Q: What does DFT-HSE06 give for Ag on Si's site next to interstitial H in diamond cubic Si [Fd-3m] (charge -1, spin 1/2, about Cs symmetry, nucleus: Si with 3 Si at 2.32 to 2.36 Å and 1 Ag at 2.46 Å, with the most spin, mean of 2 alike) (remark: not fully relaxed)?
A: The net spin on the atom (in its Voronoi cell) is 0.211 electrons, the net s spin on the atom (in its PAW sphere) is 0.017 electrons and the net p spin on the atom (in its PAW sphere) is 0.081 electrons.

Task: estimate the DFT-HSE06 result for P on Si's site next to interstitial C in 4H-SiC [P63mc] (4H polytype, charge 0, spin 1/2, on the hexagonal site of Si, about Cs symmetry, nucleus: Si with 4 C at 1.83 to 1.89 Å, 3.62 Å from the atom with the most spin, mean of 2 alike).
Answer: net spin on the atom (in its Voronoi cell) 0.004 electrons, net s spin on the atom (in its PAW sphere) 0.001 electrons and net p spin on the atom (in its PAW sphere) 0.002 electrons